{"compound": "YInV2O8", "space_group": "I-4", "method": "r2SCAN+rVV10", "remark": "doubtful: it includes the strain energy of another functional's geometry", "energy of mixing from YVO4 and InVO4 in the I41/a structure [meV/atom]": 7.254}